Simulation summary

NbPt5Zn4 (P4/mmm) | r2SCAN meta-GGA | mean Nb Bader volume: 12.9 Å^3 | mean Pt Bader volume: 18.4 Å^3 | mean Zn Bader volume: 10.2 Å^3
RaFe2I8 (P-1) | r2SCAN+U+rVV10 | mean Ra Bader volume: 33.8 Å^3 | mean Fe Bader volume: 14.0 Å^3 | mean I Bader volume: 51.1 Å^3
FeNi5 (C2/m) | r2SCAN meta-GGA | mean Fe Bader volume: 10.1 Å^3 | mean Ni Bader volume: 10.9 Å^3
KMnCrF6 (P-31c) | r2SCAN+U | mean K Bader volume: 20.6 Å^3 | mean Mn Bader volume: 10.4 Å^3 | mean Cr Bader volume: 7.5 Å^3 | mean F Bader volume: 16.3 Å^3
W4Fe2C (Fd-3m) | r2SCAN meta-GGA | mean W Bader volume: 14.8 Å^3 | mean Fe Bader volume: 11.1 Å^3 | mean C Bader volume: 9.7 Å^3
RbAgI2 (Cmcm) | r2SCAN+rVV10 | mean Rb Bader volume: 30.2 Å^3 | mean Ag Bader volume: 25.5 Å^3 | mean I Bader volume: 51.7 Å^3
Ag6ZnSb (P-1) | r2SCAN meta-GGA | mean Ag Bader volume: 18.5 Å^3 | mean Zn Bader volume: 15.4 Å^3 | mean Sb Bader volume: 24.2 Å^3
K7CaY2B15O30 (R32) | r2SCAN meta-GGA | mean K Bader volume: 20.8 Å^3 | mean Ca Bader volume: 12.5 Å^3 | mean Y Bader volume: 12.7 Å^3 | mean B Bader volume: 1.6 Å^3 | mean O Bader volume: 17.6 Å^3
Y2NiCu3Al4 (P-4m2) | r2SCAN meta-GGA | mean Y Bader volume: 15.8 Å^3 | mean Ni Bader volume: 21.6 Å^3 | mean Cu Bader volume: 24.1 Å^3 | mean Al Bader volume: 10.8 Å^3
BaCoSn3 (I4mm) | r2SCAN meta-GGA | mean Ba Bader volume: 26.2 Å^3 | mean Co Bader volume: 17.4 Å^3 | mean Sn Bader volume: 27.8 Å^3
Tl2OsCl4F2 (C2/m) | r2SCAN+rVV10 | mean Tl Bader volume: 28.6 Å^3 | mean Os Bader volume: 12.9 Å^3 | mean Cl Bader volume: 25.8 Å^3 | mean F Bader volume: 14.7 Å^3
Ni6PdPt3 (P2_1/m) | r2SCAN meta-GGA | mean Ni Bader volume: 10.3 Å^3 | mean Pd Bader volume: 14.7 Å^3 | mean Pt Bader volume: 16.8 Å^3